Simulation summary

At the LC-ωPBE level, a near-interface Ga dangling bond backed by three N, HfO₂ on GaN(0001) (0.7 Å into the GaN from interface 1, the Ga face, (0001), of GaN against HfO2, total charge 0, reaction: Ga• + H2O → Ga-OH + H) (remark: one path at one site in one model; the released atom ends up bonded, not free; a doubtful saddle; no saddle lies above both ends; more than one step, with one saddle converged; not checked against measurements) shows an apparent activation energy relative to the separated neutral dangling bond and gas-phase H₂O of 0.36 eV.